With transition-state theory on r²SCAN+rVV10, we obtain for the reaction Mo(MeCp)(CO)2(NO) → O* + C8H7MoNO2* (Mo(MeCp)(CO)2(NO) = dicarbonyl(methylcyclopentadienyl)(nitrosyl)molybdenum) at a full inhibitor layer of (dimethylamino)trimethylsilane (bound by SiMe3(NMe2) → SiC5H14N* + ½ H2; 2.0 per nm²) on bare Mo(110) slab (1.54 nm² cell, gas at 10 Pa) (remark: not checked against measurements; from a constrained structure, not a true saddle; the inhibitors move aside, over an unknown barrier; the rate leaves out the wait in a deeper state, so may be far too fast; the top may be a constrained point on the way into the layer; with estimated vibrations) an Arrhenius activation energy of the reaction from the adsorbed state at 250 °C of 0.32 eV, a log10 of the attempt frequency for reaction from the adsorbed state in s⁻¹ at 250 °C of 12.1, a log10 of the rate constant from the adsorbed state in s⁻¹ at 250 °C of 9.0, a log k_b (base 10, backward reaction, s⁻¹) at 250 °C of -53.0 and a log10 of the fraction of impinging molecules that react at 250 °C of -4.9.
With rev-vdW-DF2, we obtain for CO* decomposition to C* and O* over carbon-covered Rh(111) (4.0 C adatoms per nm²) (1.01 nm² cell) (remark: not checked against measurements) an energy of reaction with all species adsorbed separately of 1.68 eV.
With transition-state theory on r²SCAN+rVV10, we obtain for the reaction [C4H10O3P]* + Mo(cht)(CO)3 → [C4H10O3P]Mo(cht)(CO)2* + CO (Mo(cht)(CO)3 = tricarbonyl(cycloheptatriene)molybdenum) at a full inhibitor layer of butylphosphonic acid (bound by BuPO3H2 + OH* → PC4H10O3* + H2O; 5.4 per nm²), less one molecule per cell, on amorphous Al₂O₃ with 7.2 OH per 100 Å² of surface (1.11 nm² cell, gas at 10 Pa) (remark: not checked against measurements; an unconfirmed saddle; one patch of a glass that a learned potential made; the reference layer relaxed to a lower form; the separated products may be too high; the slab has a lower form; with estimated vibrations) a log10(net TOF / s⁻¹) at 150 °C, without competing reactions of -20.6, a log10(net TOF / s⁻¹) at 250 °C, without competing reactions of -16.7 and a log10(net TOF / s⁻¹) at 350 °C, without competing reactions of -14.1.
With r²SCAN on r²SCAN+rVV10 geometries, we obtain for an O atom (in a molecule with no bond to the surface; bonded to H and S; donating an H bond to O) of intact adsorbed MeSO3H on a-SiO₂ functionalized with OH at 4.1 groups/nm² (coverage 0.69 per nm²) (remark: one small patch, and a learned potential made the glass; the surface is metastable, as it has a lower form) a ground-state partial charge on O from Bader analysis of -1.33 e, a QTAIM charge of O in the presence of the core hole, including the hole's charge of -0.79 e and a number of electrons gained by the adsorbate on core-hole formation from Bader analysis, which overestimates the charge transfer of 0.11.
With r2SCAN meta-GGA, we obtain for an O atom (bonded to 2 In and 1 Ga; 2.67 Å from the defect) at interstitial H (charge -1; as a hydroxyl; nearest metals Zn at 2.3 Å, Ga at 2.3 Å, In at 2.5 Å, Ga at 2.8 Å and In at 2.8 Å) in a-InGaZnO₄ obtained at a quenching rate of 3 K ps⁻¹ (remark: such values missed their lab check; a learned potential made the glass; it may ionize in a larger cell; metals trap two of the electrons, and in HSE06 such forms are almost never as stable as charge +1) a ¹⁷O quadrupole coupling constant (C_Q) of 5.06 MHz and an electric field gradient asymmetry parameter of 0.43.
With transition-state theory with Eckart tunneling on PW6B95-D3(BJ)//ωB97X-D3(BJ), we obtain for the gas-phase reaction Hf(CH3)2Cp2 + cyclo[CH2SiH2CH2SiH2] → Hf(CH2SiH2CH2SiH2CH3)(CH3)Cp2 (second reactant: a molecular model of a carbosilane ring of two Si; surface modeled: a low-k organosilicate) (remark: not checked against measurements; another of the model's groups binds in the highest saddle, which may lie too low) a decadic logarithm of the reaction rate constant in cm³ per molecule per second at 100 °C in the high-pressure limit of -35.9, a decadic logarithm of the reaction rate constant in cm³ per molecule per second at 200 °C in the high-pressure limit of -32.0, a decadic logarithm of the reaction rate constant in cm³ per molecule per second at 300 °C in the high-pressure limit of -29.5 and a decadic logarithm of the reaction rate constant in cm³ per molecule per second at 400 °C in the high-pressure limit of -27.6.
Calculations on the etch step (*Si)(*SiH)2SiH + HBr(g) → (*Si)(*SiH)2SiBr + H2(g) (HBr replacing H) on H-Si(110) surface with each top Si atom singly terminated (1.25 nm² cell) with HSE06-D3(BJ)//r²SCAN+rVV10 (remark: its k-points omit Γ, so the gap may be too wide) yield a calculated pre-reaction bandgap of the thin slab with surface states of 2.51 eV, an E_HOMO − E_vac of the slab before reaction of -5.54 eV, a slab conduction band minimum (CBM) including surface states, relative to vacuum, before reaction of -3.03 eV, a calculated E_g of the thin slab at the TS, surface states included of 2.39 eV, a calculated thin-slab band gap including surface states after the reaction step and removal of any gaseous product of 2.51 eV and a highest occupied energy level of the slab relative to vacuum after the reaction step and removal of any gaseous product of -5.71 eV.
With a collision-limit estimate on PBE0-D3(BJ) with Lindemann falloff, we obtain for the gas-phase reaction Al(CH3CH(CH2)CH3)2F → Al(CH3CH(CH2)CH3)(CH3CHCH2)F + CH3 (remark: not checked against measurements) a common logarithm of an upper bound to k in s⁻¹ at 300 °C, N₂ bath gas at 100 Pa of -9.3.
Calculations on an isolated system of one neutral copper atom and one neutral krypton atom (lowest electronic state found, positive if the Kr end is positive) with scalar-relativistic r²SCAN yield a μ(R = 0.6 Å) of 1.45 D, a μ(R = 0.7 Å) of 0.77 D, a μ(R = 0.8 Å) of 0.96 D, a μ(R = 0.9 Å) of 1.77 D, a μ(R = 1 Å) of 2.06 D and a μ(R = 1.1 Å) of 2.19 D.
Calculations on a free-standing (011) film of 8 cation layers cut from monoclinic (P21/c) Hf0.5Zr0.5O2 (Hf and Zr in alternate planes, with 4 H2O taken up on each face per 38 Å² cell) with LDA on r²SCAN+rVV10 geometries (remark: not checked against measurements) yield an energy measured from the monoclinic (P21/c) bulk and a reservoir of free H₂O at 0 K of -295.3 meV per cation.
With r²SCAN on HSE06 geometries, we obtain for the divacancy in Ge (at the measured lattice, charge -2, spin 1, about C2h symmetry, nucleus: Ge with 4 Ge at 2.45 to 2.46 Å, 6.19 Å from the atom with the most spin, mean of 4 alike) (remark: the ground state is unsure; probably depends on the cell's size) a net spin within the atom's Voronoi cell of 0.016 electrons.
With r²SCAN+rVV10, we obtain for the reaction C7H5O* + H2O → benzaldehyde + OH* at a full inhibitor layer of benzaldehyde (bound by benzaldehyde → C7H5O* + ½ H2; 2.5 per nm²) on bare Ru(0001) slab (1.57 nm² cell) a d_TS(H–C) of the bond formed in the reaction of 1.36 Å, an O–H separation at the saddle point for the bond that breaks of 1.33 Å and a TS imaginary frequency (lower bound) of 1470 1/cm.